Compound, Symmetry, System, Theory, Density of states within about 0.2 eV of the Fermi level [states/eV per atom], Spin polarisation near the Fermi level [%], Largest spin moment on one atom [μB]
Mn6Co5Ni, Immm, "(001) surface, 12.0 Å film", HISS, 0.279, -31.49, 4.019